First-principles data

Q: What does r2SCAN give for rhombohedral Ru2Mo3Cr [R-3m, #166]?
A: The lowest optical phonon at the zone centre (negative if imaginary) is 80.89 cm⁻¹.

Task: estimate the r2SCAN result for CdZnGe2As4 [I-4].
Answer: lowest optical phonon at the zone centre (negative if imaginary) 58.42 cm⁻¹

Q: What does LDA give for CaCuB [P-6m2]?
A: The lowest optical phonon at the zone centre (negative if imaginary) is 181.2 cm⁻¹.

Task: estimate the HSE06 result for CuAlSe2 [P3m1].
Answer: lowest optical phonon at the zone centre (negative if imaginary) 50.88 cm⁻¹

Task: estimate the PBE0 result for orthorhombic Ca4OS3 [Pmn21, #31].
Answer: lowest optical phonon at the zone centre (negative if imaginary) 48.03 cm⁻¹

Q: What does PET-OMat-S (machine-learned potential) give for tetragonal Pt2Mo3W3 [P-4m2, #115]?
A: The lowest optical phonon at the zone centre (negative if imaginary) is 94.27 cm⁻¹.

Q: What does MACE-MPA-0 (machine-learned potential) give for tetragonal CdMgLa10 [I4/mmm, #139]?
A: The lowest optical phonon at the zone centre (negative if imaginary) is 41.75 cm⁻¹.

Q: What does HSE06 give for SnGeSi6 [Pmm2] (+4.5% shear strain between [010] and [001])?
A: The lowest optical phonon at the zone centre (negative if imaginary) is 77.95 cm⁻¹.

Task: estimate the r2SCAN result for Zr2RuHg [P4/mmm].
Answer: lowest optical phonon at the zone centre (negative if imaginary) 77.13 cm⁻¹

Task: estimate the LDA result for β-MoGe2 [I4/mmm].
Answer: lowest optical phonon at the zone centre (negative if imaginary) 193.8 cm⁻¹

Task: estimate the r²SCAN+D3(BJ) result for trigonal Sn3Zr2S4Se6 [P3m1, #156].
Answer: lowest optical phonon at the zone centre (negative if imaginary) 13.19 cm⁻¹

Task: estimate the HSE06 result for rutile SnO2 (+3% biaxial strain in the (100) plane).
Answer: lowest optical phonon at the zone centre (negative if imaginary) 149.1 cm⁻¹